Computed values

amorphous SiO$_2$ surface bearing 4.1 OH groups per nm², reaction O-H* + HfCl4 → O-HfCl3* + HCl at a full inhibitor layer of pivalic acid (bound by tBuCOOH + OH* → C5H9O2* + H2O; 2.8 per nm²), 1.45 nm² cell, gas at 10 Pa by transition-state theory on HSE06-D3(BJ)//r²SCAN+rVV10 (remark: not checked against measurements; one patch of a glass that a learned potential made; the slab has a lower form; with estimated vibrations) -> log10 of the net rate per site in s⁻¹ at 150 °C, for this reaction in the absence of competing ones 4.1, log10 of the net rate per site in s⁻¹ at 250 °C, for this reaction in the absence of competing ones 3.9, log10 of the net rate per site in s⁻¹ at 350 °C, for this reaction in the absence of competing ones 3.4